Simulation summary

Compound  Space group  Theory  E_mix (ref. MgZn₃Se₂Te₂ and MgZn₃S₂Te₂, both Pmm2) [meV/atom]
ordered Mg₀.₂₅Zn₀.₇₅Se₀.₂₅S₀.₂₅Te₀.₅  C2, #5  HSE  0.781